{"compound": "actinium manganese germanide (AcMnGe)", "space_group": "P4/nmm", "method": "r²SCAN with spin-orbit coupling in second variation", "r2SCAN orbital moment on the atom with the largest magnetic moment [Bohr magnetons]": -0.009}
{"compound": "rubidium iron fluoride (Rb2FeF5)", "space_group": "P4/mmm", "method": "r²SCAN with spin-orbit coupling in second variation", "r2SCAN orbital moment on the atom with the largest magnetic moment [Bohr magnetons]": 0.009}